Simulation summary

hydroxylated (-111) surface of monoclinic HfO2 with terminal and bridging OH coverages of 2.3 and 2.3 nm⁻², respectively, tricarbonyl(2,3-dimethylbutadiene)ruthenium adsorbed, 1.31 nm² surface unit cell by transition-state theory on r²SCAN+rVV10 (remark: not checked against measurements) → Arrhenius E_a for molecular desorption at 250 °C 1.02 eV, log10(A_des / s⁻¹) for molecular desorption at 250 °C 18.9, log10 of the rate coefficient for molecular desorption in s⁻¹ at 150 °C 6.7, log10 of the rate coefficient for molecular desorption in s⁻¹ at 250 °C 9.1, log10 of the rate coefficient for molecular desorption in s⁻¹ at 350 °C 10.6, log10 of the rate coefficient for molecular desorption in s⁻¹ at 450 °C 11.7
bare (100) face of TiN, tris(methylcyclopentadienyl)yttrium adsorbed on a full inhibitor layer of butanethiol (bound by BuSH → C4H9S* + ½ H2; 5.6 per nm²), 1.78 nm² surface unit cell by optB88-vdW//r²SCAN+rVV10 (remark: not checked against measurements; its electronic state is in doubt; the reference layer relaxed to a lower form) → adsorption energy of the intact molecule, negative when bound -0.76 eV